Within EAM (force field), Co7Fe2 (P-31m, No. 162) (remark: without LO-TO splitting) is found to have a top zone-centre optical mode of 268 cm⁻¹.
Within GGA-PBEsol, CsI3Ti (P6_3/mmc, No. 194) ((10-10) biaxial strain, ε_∥ = +2%, ε_⊥ = 0) is found to have a near-Fermi-level density of states (DOS, window half-width ≈ 0.2 eV) of 0.890 states/eV per atom, an electron spin polarization in an energy window around E_F of 83.80 %, a largest single-site spin moment (m_max) of 1.070 Bohr magnetons, a strain energy per atom of 3.608 meV atom⁻¹ and an average in-plane stress (σ_xx + σ_yy)/2 (tensile > 0) of 0.656 GPa.
Within r2SCAN+D3(BJ), CS14 (R-3m) (at 0.5 GPa) is found to have an average electron effective mass of 0.55 m_e.
Within r²SCAN, BNi6Sc2 (Fm-3m, No. 225) (uniaxial strain ∥ [110]: +2.4%) is found to have a calculated band gap E_g of 0.00 eV.
AlFeSi (I4mm, No. 107) was studied in GGA-PBEsol, where its atomic volume equals 12.0 A^3/atom.
Ag2CuF4 (Cmce, No. 64) was studied in r²SCAN (remark: doubtful), where its lattice parameter b equals 7.717 Å and its unit cell dimension c equals 6.064 Å.
Within vdW-DF-C09, GeIn2O6Zn (R3, No. 146) is found to have a harmonic average of the effective mass of holes over crystal directions of 2.150 m_e.
AgCuSSe2Si (P2_1, No. 4) was studied in DFT-LDA (remark: doubtful: it includes the strain energy of another functional's geometry), where its formation energy equals -0.28 eV atom⁻¹.
Cs2SiF6 (Fm-3m) was studied in mBEEF (remark: doubtful: it includes the strain energy of another functional's geometry), where its formation energy equals -3.39 eV atom⁻¹. As measured, it has a formation enthalpy of -2801 kJ/mol, or -3.226 eV/atom (298 K).
Mo5Ni2Ru3 (Cm, No. 8) was studied in r²SCAN, where its minimum first-shell coordination distance d_min of Ni equals 2.528 Å and its distance from Ni to its farthest first-shell neighbor equals 2.928 Å.
Within HSE, CuGe2MnSr (F222, No. 22) (F222 ordered phase) (remark: not the ground state) is found to have a net magnetization of 0.80 μ_B/atom.
N3Ti2Zr (I4/mmm, No. 139) (uniaxial strain ∥ [110]: -1.5%) was studied in GGA-PBEsol, where its atomic volume equals 10.2 A^3/atom.